Simulation summary

With r2SCAN, we obtain for Ga3Al3P2Sb4 (space group P3m1) (on the lattice of Ga3Al3P2As4) a mean distance to the nearest neighbour of 2.383 Å and a mean distance from the Sb site to its 4 nearest neighbours of 2.484 Å.
With r2SCAN, we obtain for MgBe2P2 (space group P-3m1) (on the lattice of MgBe2As2) a mean distance to the nearest neighbour of 2.381 Å and a mean distance from the P site to its 4 nearest neighbours of 2.282 Å.
With r2SCAN, we obtain for orthorhombic HfTaNbC₂ (space group #44) (+2% (001) biaxial strain, out-of-plane dimension fixed) a mean distance to the nearest neighbour of 2.214 Å, a shortest distance from Ta to its first shell of neighbours of 2.184 Å and a longest distance from Ta to its first shell of neighbours of 2.229 Å.
With r2SCAN+D3(BJ), we obtain for trigonal Sn₃SeS₅ (space group #156) (+1.5% (0001) biaxial strain, out-of-plane dimension fixed) a mean distance to the nearest neighbour of 2.605 Å, a shortest distance from Se to its first shell of neighbours of 2.685 Å and a longest distance from Se to its first shell of neighbours of 2.685 Å.
With r2SCAN, we obtain for tetragonal Lu₂CrO₆ (space group #121) (strained +3% in shear between [110] and [001]) a mean distance to the nearest neighbour of 1.895 Å, a shortest distance from Lu to its first shell of neighbours of 2.216 Å and a longest distance from Lu to its first shell of neighbours of 2.261 Å.
Calculations on cubic PdNiSb (space group #216) (using the AuNiSb cell parameters) with r2SCAN yield a mean distance to the nearest neighbour of 2.612 Å and a mean distance from the Pd site to its 4 nearest neighbours of 2.612 Å.
Calculations on orthorhombic ordered Hg₀.₂₅Cd₀.₇₅O (space group #47) (using the MnCd₃O₄ cell parameters) with r2SCAN yield a mean distance to the nearest neighbour of 2.296 Å and a mean distance from the Hg site to its 6 nearest neighbours of 2.356 Å.
With r2SCAN, we obtain for cristobalite-type boron arsenate (+2.4% (110) biaxial strain, out-of-plane dimension fixed) a mean distance to the nearest neighbour of 1.513 Å, a shortest distance from O to its first shell of neighbours of 1.476 Å and a longest distance from O to its first shell of neighbours of 1.476 Å.
Calculations on orthorhombic ordered Si₀.₅Ge₀.₂₅Sn₀.₂₅ (space group #42) (under uniaxial strain of +1.5% in the [001] direction, other dimensions fixed) with r2SCAN yield a mean distance to the nearest neighbour of 2.459 Å, a shortest distance from Ge to its first shell of neighbours of 2.438 Å and a longest distance from Ge to its first shell of neighbours of 2.607 Å.
Calculations on PtIn2 (space group Fm-3m) (+2.4% biaxial strain in the (111) plane, other dimensions held) with r2SCAN yield a mean distance to the nearest neighbour of 2.797 Å, a shortest distance from Pt to its first shell of neighbours of 2.797 Å and a longest distance from Pt to its first shell of neighbours of 2.826 Å.
Calculations on trigonal Hf₃NbCN₃ (space group #156) (using the Hf₃ZrCN₃ cell parameters) with r2SCAN yield a mean distance to the nearest neighbour of 2.253 Å and a mean distance from the Nb site to its 6 nearest neighbours of 2.257 Å.
With r2SCAN, we obtain for trigonal RbNaCdF₆ (space group #149) (strained +1.5% in shear between [11-20] and [0001]) a mean distance to the nearest neighbour of 2.159 Å and a longest distance from F to its first shell of neighbours of 2.287 Å.
Calculations on NbMo2 (space group Cmmm) (on the lattice of WMo2) with r2SCAN yield a mean distance to the nearest neighbour of 2.716 Å and a mean distance from the Nb site to its 8 nearest neighbours of 2.741 Å.
Calculations on W2Ru3Al (space group P4/mmm) (on the lattice of Ti2Ru3Al) with r2SCAN yield a mean distance to the nearest neighbour of 2.616 Å and a mean distance from the W site to its 14 nearest neighbours of 2.828 Å.
Calculations on monoclinic HfTiSe₂Te₂ (space group #6) (+1.5% (100) biaxial strain, out-of-plane dimension fixed) with r2SCAN+D3(BJ) yield a mean distance to the nearest neighbour of 2.666 Å, a shortest distance from Te to its first shell of neighbours of 2.803 Å and a longest distance from Te to its first shell of neighbours of 2.890 Å.
With r2SCAN+rVV10, we obtain for WCr2O8 (space group P-3m1) (remark: doubtful) a mean distance to the nearest neighbour of 1.674 Å, a lattice constant c of 5.743 Å and a mean distance from the Cr site to its 4 nearest neighbours of 1.670 Å.
Calculations on trigonal MgYIr₂Ga₂ (space group #164) (+2% (0001) biaxial strain, out-of-plane dimension fixed) with r2SCAN yield a mean distance to the nearest neighbour of 2.694 Å, a shortest distance from Ir to its first shell of neighbours of 2.550 Å and a longest distance from Ir to its first shell of neighbours of 2.808 Å.
With r2SCAN, we obtain for rhombohedral AgBa₂TlI₆ (space group #146) (using the KBa₂TlI₆ cell parameters) a mean distance to the nearest neighbour of 3.265 Å and a mean distance from the Ag site to its 6 nearest neighbours of 3.354 Å.
With HSE06, we obtain for hexagonal RbBaAs (space group #194) (using the KBaAs cell parameters) a mean distance to the nearest neighbour of 3.385 Å and a mean distance from the Rb site to its 14 nearest neighbours of 3.720 Å.
With r2SCAN, we obtain for orthorhombic In₃Al₂NAs₄ (space group #44) (using the In₃Al₂NP₄ cell parameters) a mean distance to the nearest neighbour of 2.247 Å and a mean distance from the As site to its 4 nearest neighbours of 2.492 Å.
Calculations on PtCu (space group P4/mmm) (on the lattice of PtPd) with r2SCAN yield a mean distance to the nearest neighbour of 2.770 Å and a mean distance from the Cu site to its 12 nearest neighbours of 2.772 Å.
With r2SCAN, we obtain for rhombohedral InGa₅BP₇ (space group #160) (using the InGa₅BAs₇ cell parameters) a mean distance to the nearest neighbour of 2.379 Å and a mean distance from the P site to its first shell of neighbours of 2.438 Å.
Calculations on monoclinic Hf₂TiZrN₄ (space group #10) (using the Hf₂TiNbN₄ cell parameters) with r2SCAN yield a mean distance to the nearest neighbour of 2.206 Å and a mean distance from the Zr site to its 6 nearest neighbours of 2.242 Å.
Calculations on PtAg (space group P-3m1) (on the lattice of AuAg) with r2SCAN yield a mean distance to the nearest neighbour of 2.885 Å and a mean distance from the Pt site to its 12 nearest neighbours of 2.895 Å.
Calculations on Zn6TiO8 (space group Fm-3m) (+1.5% uniaxial strain along [111], other dimensions held) with r2SCAN yield a mean distance to the nearest neighbour of 2.057 Å, a shortest distance from Ti to its first shell of neighbours of 1.968 Å and a longest distance from Ti to its first shell of neighbours of 1.968 Å.
With PBEsol, we obtain for Al4P3Sb (space group Amm2) (+2% uniaxial strain along [100], other dimensions held) a mean distance to the nearest neighbour of 2.416 Å, a shortest distance from Sb to its first shell of neighbours of 2.573 Å and a longest distance from Sb to its first shell of neighbours of 2.589 Å.
With r2SCAN, we obtain for trigonal MgZn₅S₃Se₃ (space group #156) (+2.4% (0001) biaxial strain, out-of-plane dimension fixed) a mean distance to the nearest neighbour of 2.408 Å, a shortest distance from Mg to its first shell of neighbours of 2.459 Å and a longest distance from Mg to its first shell of neighbours of 2.616 Å.
Calculations on Fr2MnI2Cl4 (space group I4/mmm) (+1% biaxial strain in the (001) plane, other dimensions held) with r2SCAN yield a mean distance to the nearest neighbour of 2.726 Å, a shortest distance from Mn to its first shell of neighbours of 2.281 Å and a longest distance from Mn to its first shell of neighbours of 2.281 Å.
With r2SCAN, we obtain for Pt2Si (space group I4/mmm) (+5.4% shear strain between [110] and [001]) a mean distance to the nearest neighbour of 2.434 Å, a shortest distance from Pt to its first shell of neighbours of 2.434 Å and a longest distance from Pt to its first shell of neighbours of 2.984 Å.
With r2SCAN, we obtain for tetragonal KCl₂F (space group #123) (using the RbCl₂F cell parameters) a mean distance to the nearest neighbour of 2.338 Å and a mean distance from the K site to its 4 nearest neighbours of 2.793 Å.
With r2SCAN, we obtain for orthorhombic MoGe (space group #63) (using the MoSi cell parameters) a mean distance to the nearest neighbour of 2.425 Å and a mean distance from the Ge site to its 9 nearest neighbours of 2.573 Å.
Calculations on orthorhombic V₃MoSi₂Ge₂ (space group #25) (using the Ti₃MoSi₂Ge₂ cell parameters) with PBEsol yield a mean distance to the nearest neighbour of 2.621 Å and a mean distance from the V site to its 12 nearest neighbours of 2.781 Å.